DFT results

rev-vdW-DF2 on r2SCAN+rVV10 geometries run on borophosphosilicate glass with three B and two P to 14 Si (modelled as Si28B6P4O75), one CO molecule, at one cell's lowest site, centred 2.84 Å from the nearest atom of the undisturbed glass, closest contact O to O 2.89 Å (remark: not checked against measurements; the glass is a bond-switching model) finished: solution energy (relative to the free gas, negative if bound) = -0.23 eV